Calculated properties

Crystal, Space group, Case, Functional, Ionization potential (IP) [eV]
WMoS4, P-3m1, "(0001) facet, top layer S, then Mo, S, S and W, from the bulk band edges", DFT-HSE06, 5.6
CoSb2O4, P4_2/m, "(210) facet, top layer SbO2, then SbO2, SbO (out of SbO2), O, Co2Sb2, O, O, 2 O (out of SbO2), 2 O (out of SbO2), Sb (out of SbO2) and 2 Co, from the bulk band edges", r²SCAN+U, 6.5